[HSE06 ΔSCF on r2SCAN+rVV10 geometries] fluorinated (111) face of bixbyite-structured Y2O3 carrying 9.3 fluorine atoms per square nanometer, surface Y atom (bonded to 3 O and 4 F; 1.2 Å below the surface's top heavy atom; one of 5 alike) (remark: its lab check passed, but had no case like this; one of several forms of this termination; less sure for a transition metal in a compound): XPS chemical shift of Y 3d5/2 from the substrate component = 1.60 eV